formula, space group, case, method, remark, result
CuGaNiPt, P4/nmm, -, PBEsol+SOC, -, N(E) within ~0.2 eV of E_F 0.433 states/eV per atom
AlCu₈, C2/m, -, DFT (LDA), doubtful, N(E) within ~0.2 eV of E_F 0.304 states/eV per atom
Sc2PdCu, P4/mmm, -, DFT-PBEsol, -, N(E) within ~0.2 eV of E_F 0.710 states/eV per atom; average v_F 4.874 10⁵ m/s
B₄Mn, Immm, -, DFT-PBEsol, -, N(E) within ~0.2 eV of E_F 0.155 states/eV per atom; spin polarization ratio near the Fermi energy -13.96 %; largest local magnetic moment (spin contribution) 0.537 Bohr magnetons
IrNiPt, P3m1, at the lattice parameters of PtCoNi, AM05, -, N(E) within ~0.2 eV of E_F 1.605 states/eV per atom
FeIrTa₂V₄, Pm, uniaxially strained by +1% along [010], DFT-HSE06, -, N(E) within ~0.2 eV of E_F 0.422 states/eV per atom
Pb2CrWO6, Fm-3m, -, DFT-PBEsol, -, N(E) within ~0.2 eV of E_F 0.201 states/eV per atom; spin polarization ratio near the Fermi energy -93.53 %; largest local magnetic moment (spin contribution) 2.300 Bohr magnetons
Ru4CoAu4, I4/mmm, -1.2% biaxial strain in the (100) plane, optB88-vdW, -, N(E) within ~0.2 eV of E_F 1.231 states/eV per atom; spin polarization ratio near the Fermi energy -26.18 %; largest local magnetic moment (spin contribution) 1.802 Bohr magnetons
CoIr₃, Pm3̄m, -2.4% equibiaxial strain in (001), SCAN+rVV10, -, N(E) within ~0.2 eV of E_F 1.185 states/eV per atom; average v_F 4.520 10⁵ m/s; strain-induced change in total energy 35.03 meV atom⁻¹; average in-plane stress (tensile positive) -19.08 GPa
C₄Hf₂TaV₃, P3̄m1, at the lattice parameters of Ti₂TaV₃C₄, optB88-vdW+SOC, -, N(E) within ~0.2 eV of E_F 0.485 states/eV per atom; largest local magnetic moment (spin contribution) 0.690 Bohr magnetons; maximum absolute site-resolved orbital moment m_orb 0.002 Bohr magnetons
AsFe₃, Pm3̄n, -, DFT-HSE06, -, N(E) within ~0.2 eV of E_F 0.172 states/eV per atom; spin polarization ratio near the Fermi energy -71.74 %; largest local magnetic moment (spin contribution) 3.151 Bohr magnetons; E − E(Pm3̄m) 36.21 meV atom⁻¹
HfMoS₆Sn, P3m1, at 2 GPa, OFR2, -, N(E) within ~0.2 eV of E_F 0.200 states/eV per atom
Mo₅NiPtTi, Pmm2, -, DFT-PBEsol, -, N(E) within ~0.2 eV of E_F 1.144 states/eV per atom
AuBaGaZn₂, I4mm, -, DFT-r2SCAN, -, N(E) within ~0.2 eV of E_F 0.503 states/eV per atom; Hill-averaged shear modulus G_H 15.56 GPa; E_VRH 42.97 GPa; second-order elastic constant C11 107.2 GPa; second-order elastic constant C12 21.19 GPa; second-order elastic constant C13 51.61 GPa
Ca₂HgMgSb₄, I4̄m2, -, DFT-PBEsol, "doubtful: the k-mesh, or the interpolation on it, may be too coarse", N(E) within ~0.2 eV of E_F 0.158 states/eV per atom
XeF2, Fm-3m, -, HSE06+D3(BJ), "doubtful: a missing or small moment may come from starting with too little spin, or none", N(E) within ~0.2 eV of E_F 1.741 states/eV per atom; average v_F 2.096 10⁵ m/s
NiSe₄Y₅, I4/m, "(001)-plane biaxial strain: +2.4%, cell clamped out of plane", HISS, -, N(E) within ~0.2 eV of E_F 0.579 states/eV per atom; strain-induced change in total energy 13.49 meV atom⁻¹; average in-plane stress (tensile positive) 3.418 GPa
AuBaMg, P6̄2m, uniaxially strained by +1.5% along [112̄0], DFT-r2SCAN, "doubtful: the cells may differ in a second way, such as a distortion that only some of them made, so their differences needn't come from the stated change", N(E) within ~0.2 eV of E_F 0.705 states/eV per atom
CdTa₂, Fmmm, -, SG4, -, N(E) within ~0.2 eV of E_F 0.708 states/eV per atom; average v_F 4.430 10⁵ m/s; Hill-averaged shear modulus G_H 66.42 GPa; E_VRH 174.8 GPa; Poisson's ratio (Voigt–Reuss–Hill average) 0.316; polycrystalline longitudinal elastic wave velocity v_l 4.153 km s⁻¹
Fe6PtPd, Fm-3m, -, WC, -, N(E) within ~0.2 eV of E_F 1.054 states/eV per atom; spin polarization ratio near the Fermi energy -66.92 %; largest local magnetic moment (spin contribution) 2.687 Bohr magnetons
Au₃In₂Pd₃, Pmmm, "[001] axis strained by -1.5%, remaining dimensions unchanged", TASK, "doubtful: the k-mesh, or the interpolation on it, may be too coarse", N(E) within ~0.2 eV of E_F 0.336 states/eV per atom
AgIn₄LiSn₂Sr₂, Amm2, -, DFT-PBEsol, -, N(E) within ~0.2 eV of E_F 0.210 states/eV per atom
Nb₃Ru, Pm3̄n, uniaxially strained by -0.5% along [111], r2SCAN+rVV10, -, N(E) within ~0.2 eV of E_F 0.662 states/eV per atom; strain-induced change in total energy 0.217 meV atom⁻¹; longitudinal stress in uniaxial tension (+) or compression (−) -0.828 GPa
Al₂IrMn₂PtZn₂, P4̄m2, -, DFT (LDA), -, N(E) within ~0.2 eV of E_F 0.276 states/eV per atom; spin polarization ratio near the Fermi energy 43.41 %; largest local magnetic moment (spin contribution) 3.319 Bohr magnetons